Simulation summary

| Crystal | Symmetry | Theory | Remark | Formation energy [eV/atom] |
|---|---|---|---|---|
| Ag₅Cu₃ | #12 | r2SCAN+D3(BJ)-ATM | doubtful: it includes the strain energy of another functional's geometry | 0.1 |